SbTe (P-3m1), Sc substituting for Sb (site 1 of 3), 1 in 18 | MN15 | calculated largest energy gap near the Fermi level: 1.144 eV | calculated occupied-unoccupied gap: 1.144 eV
trigonal InGa₅N₃As₃ (P3m1), Si_{N} (site 1 of 3), substitution level 1/12 | GGA-PBEsol (remark: doubtful: the moment doesn't fit the electron count, so bands are partly filled on this k-mesh) | net magnetic moment of the simulation cell (spin only): 0.551 Bohr magnetons | highest spin moment of any atom: 0.057 Bohr magnetons
ScZrBi, (001)-oriented film, roughly 8 angstroms thick, using the ordered phase's crystallographic axes | HSE06 | work function: 2.70 eV
hexagonal Ta₄SnC₂As (P6̄m2) | r²SCAN | lattice constant a: 3.299 Å | unit-cell edge length c: 12.71 Å
orthorhombic PtSi (Pnma), Nb substituting for Si, 1 in 16 | AM05 (remark: doubtful: it includes the strain energy of another functional's geometry) | energy of substitution: 1.90 eV
skutterudite RhP₃, Fe_{Rh}, substitution level 1/8 | OFR2 (remark: doubtful: it includes the strain energy of another functional's geometry) | energy of substitution: 0.67 eV
tetragonal PdCu₄Au₂ (P4̄m2) | r²SCAN | density of states within about 0.4 eV of the Fermi energy: 0.268 states/eV per atom
monoclinic Sr₃Au₂Al₇ (C2/m) | SG4 | density of states within about 0.4 eV of the Fermi energy: 0.426 states/eV per atom
tetragonal TiPt (P4/mmm), V_{Pt}⁰, 32 atoms per supercell | r²SCAN | density of states within about 0.4 eV of the Fermi energy: 0.988 states/eV per atom
PdTe2 (Pnma), neutral C interstitial, 24-atom cell, Te-rich | r²SCAN | formation energy: 3.72 eV
rhombohedral Ce₄Fe₃B₆ (R3̄m) | SOGGA | density of states within about 0.4 eV of the Fermi energy: 1.174 states/eV per atom | spin polarization near the Fermi level: -2.12 % | highest spin moment of any atom: 2.548 Bohr magnetons
trigonal Ag₅Cu (P3̄m1) | GGA-PBEsol | frequency of the lowest Γ-point optical mode (negative values denote imaginary frequencies): 40.57 cm⁻¹